4H-SiC(0001) with 1 ML of H (one atop each surface Si), reaction Si-H* + Ru(EtCp)2 → Si-Ru(EtCp)* + EtCpH (Ru(EtCp)2 = bis(ethylcyclopentadienyl)ruthenium), 0.98 nm² supercell by HSE06-D3(BJ)//r2SCAN+rVV10 (remark: not checked against measurements; on the hexagonally stacked one of this polytype's two terraces) => energy of the separated products relative to the separated reactants 1.34 eV
Ta(NH3)Cl2* on the N-terminated ε-TaN(10-11) surface by rev-vdW-DF2 => shortest Ta-N distance (adsorbate Ta, surface N) 1.97 angstrom, nearest-neighbour distance from adsorbate Ta to surface Ta 2.77 angstrom, shortest Cl-Ta distance (adsorbate Cl, surface Ta) 2.51 angstrom, longest Ta-Cl bond length in the adsorbate 2.51 angstrom, Ta-N bond length of the adsorbed species 2.31 angstrom, longest N-H bond length in the adsorbate 1.03 angstrom
amorphous InGaZnO4 (cooled at 3 K/ps), In atom (bonded to 6 O; to 5 O without the defect; 3.26 Å from the defect) at interstitial H (charge -1; as a hydroxyl; nearest metals Zn at 2.4 Å, Ga at 2.5 Å, In at 2.6 Å, In at 2.7 Å and Zn at 3.0 Å) by HSE06 on r2SCAN geometries (remark: such values missed their lab check, which had only other elements; a learned potential made the glass; it may ionize in a larger cell; metals trap two of the electrons, and in HSE06 such forms are almost never as stable as charge +1; includes a lasting rearrangement of the glass; the sign means little, as η is near 1) => C_Q(¹¹⁵In) 125 MHz
gas-phase dissociative electron attachment e⁻ + WO2Et2 → W(O)Et2⁻ (rearranged) + O by PBE0-D3(BJ)//ωB97X-D3(BJ) (remark: not checked against measurements) => thermodynamic threshold energy at 0 K 5.35 eV